The etch step (*O)3SiH + HF(g) + HF(g) → (*O)2SiHF + *OH + HF(g) (HF breaking the Si-O back bond, with a second HF as the proton's relay) on α-cristobalite SiO2(101) with 4.9 Si-H per nm² (lateral cell size: 1.63 nm²) was studied in HSE06-D3(BJ)//r2SCAN+rVV10 (remark: not checked against measurements; a better way to the gas may need less), where its desorption energy of the gaseous product equals 0.33 eV.

Within ωB97M-V//r2SCAN+rVV10, the reaction N-Ti(NMe2)3* + NH3 → N-Ti(NH2)(NMe2)2* + HNMe2 (co-reactant's ligand exchange; following N-H* + Ti(NMe2)4 → N-Ti(NMe2)3* + HNMe2; the grafted Ti is bonded to one NH of the surface) on β-Si3N4(0001) bearing 6.0 NH2 groups and 6.0 NH groups per nm² (1.50 nm² simulation cell) (remark: not checked against measurements; includes a rearrangement after desorption) is found to have a desorption energy of the gaseous product of -0.25 eV.

The reaction CH3* + H* → CH4(g) (recombinative desorption) at two neighbouring rebonded atoms at a step's foot (Si-CH3 and Si-H) on otherwise clean Si(001)-2×1 with rebonded SB steps (4.73 nm² cell) was studied in rev-vdW-DF2//r2SCAN+rVV10 (remark: not checked against measurements; other bonds change too; the steps were kept buckled, though a level form with spins is lower in some methods), where its desorption energy of the gaseous product equals 0.17 eV.